Calculated properties

1. interstitial O atom close to the interface of amorphous HfO<sub>2</sub> with single-layer MoS<sub>2</sub>, 0.1 Å into the monolayer MoS2 from interface 2, bonded to 3 Hf at charge +2, bonded to 3 Hf at charge -2: TASK (remark: one site in one model; includes a wider rearrangement of the stack; the defect moves or rebonds away from this site; the same calculation in HSE06 missed its lab check) trap energy above the valence band of 1L MoS<sub>2</sub>, +2/0 transition 0.24 eV